Simulation summary

At the r2SCAN+U level, PbCd2Ni2O6 (space group C2/m) shows a spacing between the uppermost valence band and the next one of like spin of 0.00 eV.
According to r2SCAN+U, ZnMnWO6 (space group P4_2nm) has a spacing between the uppermost valence band and the next one of like spin of 0.15 eV.
According to r²SCAN, RaAg6F12 (space group R-3m) has a spacing between the uppermost valence band and the next one of like spin of 0.00 eV.
According to r²SCAN, Na3Tl3FeO8 (space group C2/m) has a spacing between the uppermost valence band and the next one of like spin of 0.42 eV.
At the r2SCAN+U level, Mg14TiVO16 (space group P4/mmm) shows a spacing between the uppermost valence band and the next one of like spin of 0.05 eV.
According to r2SCAN+U, FeAsO4 (space group I-4) has a spacing between the uppermost valence band and the next one of like spin of 0.04 eV.
According to r2SCAN+U, KLi3Ni4F12 (space group Im-3) has a spacing between the uppermost valence band and the next one of like spin of 0.00 eV.
According to r2SCAN+U, MgFeF6 (space group P-1) has a spacing between the uppermost valence band and the next one of like spin of 0.57 eV.